| Compound | Symmetry | Case | Functional | Remark | Result |
|---|---|---|---|---|---|
| W$_3$Se$_4$S$_2$ | #187 | Sm on the W site ($\mathrm{Sm_{W}}$), Wyckoff position 1a (0, 0, 0) | r²SCAN+rVV10 with HSE06 band edges | further charges may be stable; The perfect crystal gains by a distortion that a defect or a carrier set off in another calculation, so it is probably unstable at 0 K, and these numbers are for the undistorted form; 4f levels left out | (−1/0) CTL above the VBM 0.11 eV; (−1/0) CTL below the CBM 0.96 eV |
| β-BiFeO$_3$(110) | - | top layer Bi, then a half-occupied layer of O, O and O | r²SCAN+U | - | unoccupied surface-state depth (E$_c$ − E$_{ss}$) 0.20 eV; average surface stress (f$_{xx}$ + f$_{yy}$)/2 (positive in tension) 0.0 N/m |
| TlH2PO4 | P21/c | (100) surface, ending in half a plane of H over O, from the bulk band edges | r²SCAN | - | electron affinity χ 2.63 eV |
| AlTaO$_4$ | #109 | Fe on the Ta site ($\mathrm{Fe_{Ta}}$) | r²SCAN with HSE06 band edges | - | unpaired electron count at charge 0 3; unpaired electron count at charge -2 5; unpaired electron count at charge -3 4 |